DFT results

With DD-r2SCANH, we obtain for C4H5N3O2 [P1] (-1% [010] uniaxial strain) a computed VBM–CBM gap of 5.01 eV.
With DFT-LDA, we obtain for Pt3TeSSe4 [P3m1] (remark: doubtful: it relaxed to a cell whose proportions differ from the given one's by over 8%) a DOS near E_F (about ±0.2 eV) of 0.335 states/eV per atom.
Calculations on a freestanding sheet of Cd2SeTe with GGA-PBEsol yield a DOS near E_F (about ±0.2 eV) of 0.238 states/eV per atom.
With N12, we obtain for Mg2PN3 [Cmc2_1] (under uniaxial strain of +1.5% in the [001] direction, other dimensions fixed) a median optical transition energy of 9.083 eV, an energy relative to the unstrained structure of 1.461 meV/atom and a uniaxial normal stress (compression negative) of 3.241 GPa.
Calculations on KSbF6 [Fm-3m] (+0.5% [001] uniaxial strain) with r²SCAN yield an electron effective mass m* of 1.07 mₑ.
Calculations on nevskite (BiSe) [P-3m1] (+1.5% [1-100] uniaxial strain) with r2SCAN+D3(BJ) yield an energy relative to the unstrained structure of 0.885 meV/atom and a uniaxial normal stress (compression negative) of 0.764 GPa.
Calculations on SrCaTe4 [P4/nbm] (+1.6% [110] uniaxial strain) with HSEsol yield a computed lowest direct band-gap energy E_dir of 1.688 eV.
Calculations on Nb5Mo3 [P4/mmm] with r2SCAN+rVV10 yield a DOS near E_F (about ±0.4 eV) of 0.837 states/eV per atom.
Calculations on CrCo3 [Pmmn] (with the lattice vectors of CrRu3) with r²SCAN (remark: doubtful: the cells may be in different spin or electronic states, so their differences needn't come from the stated change) yield a magnetic moment per atom of 2.22 Bohr magnetons per atom.
Calculations on C14H14N4O6 [P-1] (+3% [100] uniaxial strain) with HISS yield a computed VBM–CBM gap of 4.31 eV.
Calculations on K2NiH4 [I4/mmm] with r²SCAN yield a volume per atom of 17.2 Å3/atom.
With HSE, we obtain for Ti3TaNb2GeSi2 [Imm2] (remark: doubtful: it includes the strain energy of another functional's geometry) a heat of formation of -0.71 eV/atom.